Computed values

CsLiCeBr6 (#163) was studied in r2SCAN+rVV10, where its mean Cs Bader volume equals 39.5 Å3, its mean Li Bader volume equals 3.9 Å3, its mean Ce Bader volume equals 18.7 Å3 and its mean Br Bader volume equals 41.5 Å3.
La6RuBi2 (P-62m) was studied in r2SCAN+rVV10, where its mean La Bader volume equals 28.4 Å3, its mean Ru Bader volume equals 31.8 Å3 and its mean Bi Bader volume equals 42.1 Å3.